DFT results

Within r²SCAN, hydrogen-doped TiO₂ in the anatase (I41/amd) structure (H on 1.56% of O sites, 9.1×10²⁰ H atoms per cm³) (regularly spaced neutral dopants, constrained to the pristine r2SCAN cell, no SO coupling) (remark: the same calculation in HSE06 missed its lab check) is found to have an optical effective mass along c (undoped host with as many electrons in rigid bands) of 6.14 m_e and an optical effective mass perpendicular to c (undoped host with as many electrons in rigid bands) of 0.615 m_e.